First-principles data

Calculations on NaAcSbH (space group P-6m2) (+2% uniaxial strain along [0001], other dimensions held) with DSH+SOC yield a theoretical lowest direct bandgap of 1.451 eV. With MS-B86bl, we obtain for AuIrS2 (space group R-3m) (with the lattice vectors of AgIrS2) a theoretical lowest direct bandgap of 1.453 eV. With M06-SX, we obtain for CsRbNa2S2 (space group P4mm) a theoretical lowest direct bandgap of 3.365 eV and a directionally averaged hole effective mass (harmonic mean) of 1.217 mₑ. With HSE06, we obtain for AuAlI4 (space group I-4) a theoretical lowest direct bandgap of 3.539 eV, a directionally averaged hole effective mass (harmonic mean) of 1.166 mₑ, an isotropic shear modulus μ (Hill approximation) of 4.30 GPa, a Young's modulus (Voigt–Reuss–Hill average) of 10.34 GPa, a single-crystal elastic constant C11 of 9.37 GPa and a single-crystal elastic constant C12 of 1.15 GPa. With HSE06, we obtain for ThOsH6 (space group R-3m) ((10-10) plane strained biaxially by +1%) a theoretical lowest direct bandgap of 3.661 eV. With HSE06, we obtain for Mg2HgZnS4 (space group R3m) a theoretical lowest direct bandgap of 2.122 eV. With r2SCAN+rVV10, we obtain for Tl2SrPb2Se4 (space group C2/m) a theoretical lowest direct bandgap of 1.106 eV. With PBEsol, we obtain for LiSrSb (space group P4/nmm) a theoretical lowest direct bandgap of 0.656 eV.